DFT results

r2SCAN+rVV10 predicts that MgH2F4 (space group R-3) has an enthalpy of formation of -2.60 eV atom⁻¹.
r²SCAN predicts that KLaCu₂Sb₂ (space group P3̄m1) has an enthalpy of formation of -0.70 eV atom⁻¹.
r²SCAN predicts that Ti₃As₄Se₂S₄ (space group P3̄m1) has an enthalpy of formation of -0.99 eV atom⁻¹.
r2SCAN+rVV10 gives CsCl-type RuSi (space group Pm-3m) an enthalpy of formation of -0.67 eV atom⁻¹. When RuSi (phase not stated) is measured, the formation enthalpy is -67 kJ/mol, or -0.347 eV/atom (298 K).
r²SCAN predicts that Rb2ZrO3 (space group Cmcm) has an enthalpy of formation of -2.55 eV atom⁻¹.
r²SCAN predicts that ZrReGe (space group P6̄2m) has an enthalpy of formation of -0.62 eV atom⁻¹.
r²SCAN gives C40 niobium disilicide (space group P6₂22) an enthalpy of formation of -0.54 eV atom⁻¹. Experiment gives NbSi2 (P6222) a formation enthalpy of -32.1 kcal/mol (298 K).
optB86b-vdW predicts that TlInF₆ (space group R3̄) has an enthalpy of formation of -2.21 eV atom⁻¹.
r2SCAN+rVV10 predicts that CsK3Se4 (space group C2) has an enthalpy of formation of -1.09 eV atom⁻¹.
r2SCAN+rVV10 predicts that VSbO₅ (space group C2/c) has an enthalpy of formation of -2.01 eV atom⁻¹.
r²SCAN gives Ag₃NbS₄ (space group Pmn2₁) an enthalpy of formation of -0.55 eV atom⁻¹.
r²SCAN gives PrMgSn (space group Pnma) an enthalpy of formation of -0.68 eV atom⁻¹.